Computed values

We ran ωB97M-V without VV10//ωB97X-D3(BJ) on gaseous c-C4F8O (name: octafluorotetrahydrofuran) and found that its permanent dipole moment is 0.26 D and its mean static electronic polarizability ⟨α⟩ is 8.50 Å³.